rev-vdW-DF2 run on H loss from cyclo[CCH2CH2CHCHCH2CH2CH]* to the surface, giving cyclo[CCCH2CH2CHCHCH2CH2]* + H*, on Ru(0001) (remark: this method missed its lab check) finished: activation energy from the adsorbed reactant = 0.07 eV
RPBE//rev-vdW-DF2 run on H loss from cyclo[CCHCHCH(O)CHCH]* to the surface, giving cyclo[CCCHCH(O)CHCH]* + H*, on Mo(110) finished: activation energy from the adsorbed reactant = 0.40 eV